Simulation summary

Task: estimate the r2SCAN meta-GGA result for YIn5(BO3)6 (P-3).
Answer: volume per atom 10.7 A^3/atom

Q: What does r2SCAN meta-GGA give for ScZr5N6 (C2/m)?
A: The volume per atom is 11.9 A^3/atom.

Task: estimate the r2SCAN meta-GGA result for KHf7TaC2N8 (Pm) (non-spin-polarized).
Answer: volume per atom 13.8 A^3/atom

Task: estimate the r2SCAN meta-GGA result for ScWN (P4/nmm).
Answer: volume per atom 13.3 A^3/atom

Task: estimate the r2SCAN meta-GGA result for RhPt6Ge (Fm-3m).
Answer: volume per atom 15.0 A^3/atom

Q: What does r2SCAN+rVV10 give for Cd3Si2Se6 (P-31c)?
A: The volume per atom is 24.2 A^3/atom.

Task: estimate the HSE06 hybrid DFT result for LaY2TaO7 (Cmcm).
Answer: volume per atom 13.6 A^3/atom

Q: What does r2SCAN meta-GGA give for AgAsS (Pnma)?
A: The volume per atom is 23.4 A^3/atom.